Q: What does DD-RSH-CAM give for ErLaO₆Sc₂ (#26) (remark: 4f levels left out)?
A: The offset of the lowest direct gap above the band gap calculated with DD-RSH-CAM is 0.00 eV.

Task: estimate the DD-RSH-CAM with spin-orbit coupling result for Be₃Se₄Zn (#115).
Answer: offset of the lowest direct gap above the band gap calculated with DD-RSH-CAM 0.00 eV